r2SCAN on r2SCAN+rVV10 geometries run on pristine hexagonal La2O3(0001), surface O atom (bonded to 3 La, and to Hf of the adsorbate; 0.2 Å above the adsorbate-free surface's top heavy atom) beside intact adsorbed Hf(NMe2)4, coverage 0.83 per nm² (remark: a little less sure, as it converged slowly) finished: final-state Bader charge of O, including the core-hole charge = -0.85 e
r2SCAN meta-GGA run on m-HfO2, C–Nb defect pair (C_O–Nb_Hf), charge +3, on the O site with 3 Hf at 2.04 to 2.14 Å finished: average net Bader charge of 2 oxygen atoms at a distance of 4.1 Å from the defect centre = -1.32 e, atoms-in-molecules (AIM) charge of one hafnium atom 4.2 Å from the defect's center = 2.65 e
r2SCAN on r2SCAN+rVV10 geometries run on hydroxylated monoclinic ZrO2(-111), with 4.5 bridging OH per nm², surface O atom (bonded to 3 Zr, and to Si of the adsorbate; 0.8 Å below the adsorbate-free surface's top heavy atom) beside intact adsorbed Si(nPr)(OMe)3, coverage 0.75 per nm² (remark: a bond of the surface opens) finished: net Bader charge of the oxygen atom in the ground state = -1.47 e, final-state Bader charge of O, including the core-hole charge = -0.88 e
r2SCAN on r2SCAN+rVV10 geometries run on α-cristobalite SiO2(101) with 4.9 single silanols per nm², surface O atom (bonded to Si, and to Sb of the adsorbate; 0.4 Å below the adsorbate-free surface's top heavy atom) beside the adsorbed product of the step O-SbBr2* + H2O → O-SbBr(OH)* + HBr (earlier: SbBr3 binds at O-H and loses Br as HBr), coverage 0.61 per nm² (remark: the product may have lower forms; less sure, as electrons probably drifted into a level that the hole pulls down) finished: final-state Bader charge of O, including the core-hole charge = -0.85 e